formula & space group & case & functional & remark & result \\
\hline
YScN2 & C2/m, no. 12 & (010)-oriented surface, d_slab = 8.3 Å & DFT (LDA) & doubtful: it includes the strain energy of another functional's geometry & surface energy per unit area 2.80 J/m^2 \\
In3GaN4 & P3m1 & S substituting for N (site 2 of 4), 1 in 16 & DFT-PBEsol & - & lattice parameter a 3.481 Å; lattice constant c 11.43 Å; average bond length at the dopant site (4 nearest neighbors) 2.383 Å; atomic volume change ΔΩ/Ω_0 3.656 % \\
Sr2CN2Cl2 & C2/m, no. 12 & - & DFT-PBEsol & - & formation energy from the elements -1.65 eV per atom \\
CoAl2 & P-3m1, no. 164 & - & DFT-PBEsol & - & N(E) within ~0.4 eV of E_F 0.719 states/eV per atom; spin polarization ratio near the Fermi energy -40.12 %; maximum local spin moment 1.446 μB \\